Relaxed structures from a DFT study of Mg on B's site next to a vacancy of N in BN (F-43m)

They can include metastable forms and reference structures, such as a clean host or a free molecule. Learned potentials proposed many of the starting structures, and made any amorphous part.

A periodic cell (B255MgN255, charge +1, net moment 1 μB), relaxed in r2SCAN:
511
Lattice="0 14.4384 0 0 0 -14.4384 -14.4384 0 0" pbc="T T T"
B -1.805 1.805 -14.415
B -3.616 3.615 -14.434
B -14.434 10.814 -14.434
B -10.814 14.434 -14.434
Mg -14.196 14.196 -14.196
N -11.737 0.892 -13.534
N -8.121 0.904 -13.534
N -4.516 0.905 -13.534
N -13.538 2.714 -13.538
N -9.924 2.711 -13.534
N -6.319 2.709 -13.534
N -2.728 2.728 -13.53
N -11.729 4.517 -13.535
N -8.121 4.515 -13.535
N -4.519 4.519 -13.534
N -0.905 4.516 -13.534
N -13.537 6.318 -13.536
N -9.926 6.319 -13.537
N -6.319 6.319 -13.535
N -2.71 6.318 -13.534
N -11.731 8.122 -13.538
N -8.122 8.122 -13.537
N -4.515 8.121 -13.535
N -0.904 8.121 -13.534
N -13.536 9.922 -13.535
N -9.924 9.924 -13.539
N -6.319 9.926 -13.537
N -2.711 9.924 -13.534
N -11.732 11.732 -13.538
N -8.122 11.731 -13.538
N -4.517 11.729 -13.535
N -0.892 11.737 -13.534
N -9.923 13.536 -13.535
N -6.318 13.536 -13.536
N -2.714 13.538 -13.538
N -0.993 0.993 -13.426
B -9.012 0.004 -12.631
B -5.415 0.003 -12.634
B -1.839 0.044 -12.632
B -10.803 1.836 -12.615
B -7.216 1.809 -12.632
B -3.62 1.816 -12.629
B -0.045 1.839 -12.632
B -12.639 3.618 -12.639
B -9.018 3.618 -12.629
B -5.418 3.615 -12.631
B -1.816 3.62 -12.629
B -10.829 5.418 -12.634
B -7.219 5.418 -12.632
B -3.615 5.418 -12.631
B -0.004 5.415 -12.634
B -12.635 7.216 -12.635
B -9.024 7.22 -12.635
B -5.418 7.219 -12.632
B -1.809 7.216 -12.632
B -10.829 9.019 -12.636
B -7.22 9.024 -12.635
B -3.618 9.017 -12.629
B -0.004 9.012 -12.631
B -12.639 10.81 -12.639
B -9.019 10.829 -12.636
B -5.418 10.828 -12.634
B -1.836 10.803 -12.615
B -10.81 12.639 -12.639
B -7.216 12.635 -12.635
B -3.618 12.639 -12.639
B -12.472 0.147 -12.471
B -0.147 12.471 -12.471
N -13.535 0.892 -11.737
N -9.921 0.909 -11.725
N -6.318 0.904 -11.729
N -2.735 0.905 -11.703
N -11.728 2.713 -11.727
N -8.12 2.712 -11.728
N -4.52 2.713 -11.725
N -0.905 2.735 -11.703
N -13.536 4.517 -11.729
N -9.925 4.516 -11.73
N -6.32 4.516 -11.728
N -2.713 4.52 -11.725
N -11.732 6.32 -11.731
N -8.123 6.32 -11.731
N -4.516 6.319 -11.728
N -0.905 6.318 -11.729
N -13.538 8.122 -11.731
N -9.929 8.125 -11.733
N -6.32 8.123 -11.731
N -2.712 8.12 -11.728
N -11.736 9.931 -11.736
N -8.125 9.929 -11.733
N -4.517 9.925 -11.73
N -0.909 9.92 -11.725
N -13.538 11.732 -11.732
N -9.931 11.736 -11.736
N -6.32 11.731 -11.731
N -2.714 11.727 -11.727
N -11.732 13.538 -11.732
N -8.122 13.538 -11.731
N -4.517 13.536 -11.729
N -0.892 13.534 -11.737
B -10.798 0.021 -10.797
B -7.216 0.004 -10.826
B -3.625 0.006 -10.82
B -12.615 1.836 -10.802
B -9.012 1.816 -10.82
B -5.418 1.809 -10.824
B -1.814 1.814 -10.821
B -10.822 3.623 -10.822
B -7.217 3.615 -10.825
B -3.615 3.614 -10.825
B -0.006 3.625 -10.82
B -12.634 5.418 -10.828
B -9.022 5.419 -10.827
B -5.417 5.417 -10.826
B -1.809 5.418 -10.824
B -10.83 7.221 -10.829
B -7.221 7.221 -10.828
B -3.615 7.217 -10.825
B -0.004 7.216 -10.826
B -12.636 9.019 -10.829
B -9.026 9.026 -10.83
B -5.42 9.022 -10.827
B -1.816 9.012 -10.82
B -10.831 10.83 -10.83
B -7.221 10.829 -10.829
B -3.623 10.822 -10.822
B -0.022 10.798 -10.797
B -12.639 12.639 -10.81
B -9.019 12.636 -10.829
B -5.418 12.634 -10.828
B -1.836 12.615 -10.802
B -14.434 14.434 -10.813
N -11.726 0.909 -9.92
N -8.12 0.906 -9.923
N -4.521 0.903 -9.918
N -0.899 0.899 -9.93
N -13.534 2.711 -9.923
N -9.923 2.713 -9.923
N -6.319 2.71 -9.923
N -2.711 2.711 -9.919
N -11.73 4.516 -9.925
N -8.122 4.516 -9.925
N -4.515 4.515 -9.923
N -0.903 4.52 -9.918
N -13.537 6.319 -9.926
N -9.927 6.321 -9.927
N -6.319 6.319 -9.925
N -2.711 6.318 -9.923
N -11.733 8.125 -9.929
N -8.125 8.125 -9.928
N -4.516 8.121 -9.925
N -0.906 8.12 -9.923
N -13.54 9.924 -9.924
N -9.931 9.931 -9.931
N -6.321 9.927 -9.927
N -2.713 9.923 -9.923
N -11.736 11.736 -9.931
N -8.125 11.733 -9.929
N -4.517 11.73 -9.925
N -0.909 11.726 -9.92
N -13.536 13.536 -9.922
N -9.924 13.539 -9.924
N -6.319 13.537 -9.926
N -2.711 13.534 -9.923
B -12.632 0.004 -9.012
B -9.017 0.006 -9.016
B -5.418 0.002 -9.02
B -1.807 0 -9.02
B -10.82 1.816 -9.012
B -7.216 1.809 -9.019
B -3.614 1.807 -9.019
B 0 1.807 -9.02
B -12.63 3.618 -9.017
B -9.02 3.616 -9.019
B -5.415 3.612 -9.02
B -1.807 3.613 -9.019
B -10.827 5.419 -9.022
B -7.219 5.417 -9.022
B -3.612 5.415 -9.02
B -0.002 5.418 -9.02
B -12.635 7.22 -9.024
B -9.025 7.222 -9.024
B -5.417 7.219 -9.022
B -1.809 7.216 -9.019
B -10.83 9.026 -9.025
B -7.222 9.024 -9.024
B -3.616 9.02 -9.019
B -0.006 9.016 -9.016
B -12.636 10.829 -9.019
B -9.026 10.83 -9.025
B -5.42 10.827 -9.022
B -1.816 10.82 -9.012
B -10.829 12.636 -9.019
B -7.22 12.635 -9.024
B -3.618 12.63 -9.017
B -0.004 12.632 -9.012
N -13.535 0.904 -8.121
N -9.924 0.906 -8.119
N -6.318 0.903 -8.119
N -2.707 0.901 -8.122
N -11.728 2.712 -8.119
N -8.12 2.71 -8.12
N -4.513 2.708 -8.119
N -0.902 2.707 -8.122
N -13.535 4.515 -8.121
N -9.925 4.516 -8.121
N -6.317 4.514 -8.12
N -2.708 4.513 -8.119
N -11.731 6.32 -8.123
N -8.122 6.319 -8.122
N -4.514 6.317 -8.12
N -0.904 6.318 -8.119
N -13.538 8.122 -8.122
N -9.928 8.125 -8.124
N -6.32 8.122 -8.122
N -2.71 8.12 -8.12
N -11.733 9.929 -8.125
N -8.125 9.928 -8.124
N -4.516 9.925 -8.121
N -0.906 9.923 -8.119
N -13.538 11.731 -8.121
N -9.929 11.733 -8.125
N -6.32 11.731 -8.123
N -2.712 11.728 -8.119
N -11.731 13.538 -8.121
N -8.122 13.537 -8.122
N -4.515 13.535 -8.121
N -0.904 13.535 -8.121
B -10.827 0.003 -7.216
B -7.218 0.002 -7.218
B -3.611 0 -7.218
B -0.002 0.001 -7.215
B -12.632 1.809 -7.215
B -9.019 1.809 -7.216
B -5.414 1.806 -7.216
B -1.805 1.805 -7.217
B -10.825 3.615 -7.217
B -7.217 3.612 -7.217
B -3.61 3.61 -7.216
B 0 3.611 -7.218
B -12.633 5.418 -7.219
B -9.022 5.417 -7.219
B -5.415 5.414 -7.217
B -1.806 5.414 -7.216
B -10.828 7.221 -7.221
B -7.22 7.219 -7.219
B -3.612 7.217 -7.217
B -0.002 7.218 -7.218
B -12.635 9.024 -7.22
B -9.025 9.024 -7.222
B -5.417 9.022 -7.219
B -1.809 9.019 -7.216
B -10.83 10.829 -7.22
B -7.221 10.828 -7.221
B -3.615 10.825 -7.217
B -0.004 10.826 -7.216
B -12.635 12.635 -7.216
B -9.024 12.635 -7.22
B -5.418 12.632 -7.219
B -1.809 12.632 -7.215
N -11.729 0.904 -6.318
N -8.119 0.903 -6.318
N -4.512 0.902 -6.317
N -0.902 0.902 -6.318
N -13.535 2.709 -6.318
N -9.923 2.71 -6.318
N -6.316 2.708 -6.315
N -2.707 2.707 -6.317
N -11.729 4.516 -6.319
N -8.12 4.514 -6.317
N -4.512 4.512 -6.315
N -0.902 4.512 -6.317
N -13.535 6.319 -6.319
N -9.925 6.319 -6.319
N -6.317 6.317 -6.317
N -2.708 6.316 -6.315
N -11.731 8.123 -6.32
N -8.122 8.122 -6.319
N -4.514 8.12 -6.317
N -0.904 8.119 -6.318
N -13.537 9.926 -6.319
N -9.927 9.927 -6.321
N -6.319 9.925 -6.319
N -2.711 9.923 -6.318
N -11.732 11.731 -6.32
N -8.123 11.731 -6.32
N -4.516 11.729 -6.319
N -0.905 11.729 -6.318
N -13.537 13.536 -6.318
N -9.926 13.537 -6.319
N -6.319 13.535 -6.319
N -2.71 13.534 -6.318
B -12.634 0.003 -5.415
B -9.02 0.002 -5.418
B -5.416 -0.001 -5.416
B -1.807 0 -5.413
B -10.825 1.809 -5.418
B -7.216 1.806 -5.414
B -3.608 1.804 -5.412
B 0 1.807 -5.413
B -12.631 3.615 -5.417
B -9.021 3.612 -5.415
B -5.412 3.609 -5.412
B -1.804 3.608 -5.412
B -10.826 5.417 -5.417
B -7.217 5.414 -5.414
B -3.609 5.412 -5.412
B 0.001 5.416 -5.416
B -12.632 7.219 -5.418
B -9.022 7.219 -5.417
B -5.415 7.217 -5.414
B -1.806 7.216 -5.414
B -10.827 9.022 -5.419
B -7.219 9.022 -5.417
B -3.612 9.02 -5.415
B -0.002 9.02 -5.418
B -12.634 10.828 -5.418
B -9.022 10.827 -5.419
B -5.417 10.826 -5.417
B -1.809 10.824 -5.418
B -10.829 12.634 -5.418
B -7.219 12.632 -5.417
B -3.615 12.631 -5.417
B -0.004 12.634 -5.415
N -13.534 0.905 -4.516
N -9.918 0.903 -4.52
N -6.317 0.902 -4.512
N -2.708 0.901 -4.513
N -11.725 2.713 -4.52
N -8.119 2.708 -4.513
N -4.511 2.706 -4.511
N -0.901 2.708 -4.513
N -13.534 4.519 -4.519
N -9.923 4.515 -4.515
N -6.315 4.512 -4.512
N -2.706 4.511 -4.511
N -11.729 6.319 -4.516
N -8.12 6.317 -4.514
N -4.512 6.315 -4.512
N -0.902 6.317 -4.512
N -13.535 8.121 -4.514
N -9.925 8.121 -4.516
N -6.317 8.12 -4.514
N -2.708 8.119 -4.513
N -11.73 9.925 -4.516
N -8.122 9.925 -4.516
N -4.515 9.923 -4.515
N -0.903 9.918 -4.52
N -13.536 11.729 -4.517
N -9.925 11.73 -4.516
N -6.32 11.729 -4.516
N -2.713 11.725 -4.52
N -11.729 13.536 -4.517
N -8.121 13.535 -4.514
N -4.519 13.534 -4.519
N -0.905 13.534 -4.516
B -10.82 0.006 -3.625
B -7.218 0 -3.611
B -0.005 0.005 -3.611
B -12.629 1.816 -3.62
B -9.02 1.807 -3.613
B -5.412 1.804 -3.608
B -1.8 1.8 -3.603
B -14.434 3.615 -3.615
B -10.825 3.614 -3.614
B -7.216 3.61 -3.61
B -3.607 3.606 -3.606
B -12.631 5.418 -3.615
B -9.021 5.415 -3.612
B -5.412 5.412 -3.609
B -1.804 5.412 -3.608
B -10.825 7.217 -3.615
B -7.217 7.217 -3.612
B -3.61 7.216 -3.61
B 0 7.218 -3.611
B -12.63 9.017 -3.618
B -9.02 9.02 -3.616
B -5.415 9.02 -3.612
B -1.807 9.019 -3.613
B -10.822 10.822 -3.623
B -7.217 10.825 -3.615
B -3.615 10.825 -3.614
B -0.006 10.82 -3.625
B -12.639 12.639 -3.617
B -9.017 12.63 -3.618
B -5.418 12.631 -3.615
B -1.816 12.629 -3.62
B -3.616 14.434 -3.615
N -11.703 0.905 -2.735
N -8.123 0.901 -2.707
N -4.513 0.901 -2.707
N -0.897 0.897 -2.705
N -13.53 2.728 -2.728
N -9.919 2.711 -2.711
N -6.317 2.707 -2.706
N -2.704 2.704 -2.704
N -11.725 4.52 -2.713
N -8.119 4.513 -2.708
N -4.511 4.511 -2.706
N -0.901 4.513 -2.707
N -13.535 6.318 -2.709
N -9.923 6.318 -2.71
N -6.316 6.316 -2.708
N -2.707 6.317 -2.706
N -11.728 8.12 -2.711
N -8.12 8.12 -2.71
N -4.513 8.119 -2.708
N -0.902 8.123 -2.707
N -13.534 9.924 -2.711
N -9.923 9.923 -2.712
N -6.319 9.923 -2.71
N -2.711 9.919 -2.711
N -11.727 11.727 -2.713
N -8.12 11.728 -2.711
N -4.52 11.725 -2.713
N -0.905 11.703 -2.735
N -13.538 13.538 -2.714
N -9.924 13.534 -2.711
N -6.319 13.534 -2.709
N -2.728 13.53 -2.728
B -12.632 0.044 -1.839
B -9.02 0 -1.806
B -5.414 0 -1.807
B -14.415 1.805 -1.805
B -10.822 1.814 -1.814
B -7.218 1.805 -1.805
B -3.603 1.8 -1.8
B -12.629 3.62 -1.815
B -9.02 3.613 -1.807
B -5.412 3.608 -1.804
B -1.8 3.603 -1.8
B -10.825 5.418 -1.809
B -7.216 5.414 -1.806
B -3.608 5.412 -1.804
B 0 5.414 -1.807
B -12.632 7.216 -1.809
B -9.019 7.216 -1.809
B -5.414 7.216 -1.806
B -1.805 7.217 -1.805
B -10.82 9.012 -1.816
B -7.216 9.019 -1.809
B -3.614 9.019 -1.807
B 0 9.02 -1.806
B -12.615 10.803 -1.836
B -9.012 10.82 -1.816
B -5.418 10.824 -1.809
B -1.814 10.822 -1.814
B -10.803 12.615 -1.836
B -7.216 12.632 -1.809
B -3.62 12.629 -1.815
B -0.044 12.632 -1.839
B -1.805 14.415 -1.805
N -13.427 0.993 -0.993
N -0.993 13.426 -0.993
N -9.93 0.899 -0.899
N -6.318 0.902 -0.902
N -2.705 0.897 -0.897
N -11.703 2.735 -0.904
N -8.123 2.707 -0.901
N -4.513 2.708 -0.901
N -0.897 2.705 -0.897
N -13.534 4.516 -0.905
N -9.918 4.52 -0.903
N -6.317 4.512 -0.902
N -2.708 4.513 -0.901
N -11.729 6.318 -0.904
N -8.119 6.318 -0.903
N -4.512 6.317 -0.902
N -0.902 6.318 -0.902
N -13.535 8.121 -0.903
N -9.924 8.12 -0.906
N -6.318 8.119 -0.903
N -2.707 8.123 -0.901
N -11.726 9.92 -0.909
N -8.12 9.923 -0.906
N -4.521 9.918 -0.903
N -0.899 9.93 -0.899
N -13.535 11.737 -0.892
N -9.921 11.726 -0.909
N -6.318 11.729 -0.904
N -2.735 11.703 -0.904
N -11.737 13.534 -0.892
N -8.121 13.535 -0.903
N -4.516 13.534 -0.905
B -12.471 12.471 -0.146
B -7.215 0.001 -0.001
B -3.611 0.005 -0.005
B -12.632 1.839 -0.044
B -9.02 1.807 0
B -5.414 1.807 0
B -10.82 3.625 -0.006
B -7.218 3.611 0.001
B -0.005 3.611 -0.005
B -12.634 5.415 -0.003
B -9.02 5.418 -0.002
B -5.416 5.416 0.001
B -1.807 5.414 0
B -10.827 7.216 -0.003
B -7.218 7.218 -0.002
B -3.611 7.218 0.001
B -0.002 7.215 -0.001
B -12.632 9.012 -0.004
B -9.017 9.016 -0.006
B -5.418 9.02 -0.002
B -1.807 9.02 0
B -10.798 10.798 -0.021
B -7.216 10.826 -0.003
B -3.625 10.82 -0.006
B -9.012 12.632 -0.004
B -5.415 12.634 -0.003
B -1.839 12.632 -0.044
